NbSi3C2Ge2 (No. 38)
functional: GFN1-xTB (tight binding)
remark: doubtful: it relaxed to a cell whose proportions differ from the given one's by over 8%
density of states within about 0.2 eV of the Fermi level: 1.008 states/eV per atom

ScAlN2 (No. 156)
functional: GGA-PBE
density: 3.307 g/cm³
mean distance to the nearest neighbour: 1.966 Å
lattice constant a: 3.323 Å
lattice constant c: 10.50 Å
mean distance from the Al site to its 4 nearest neighbours: 1.964 Å

CdZnSn2O6 (No. 146), -0.5% [11-20] uniaxial strain
functional: LDA
volume: 12 Å³ per atom

Li6CdCl8 (No. 225)
functional: RPBE
bulk modulus: 20 GPa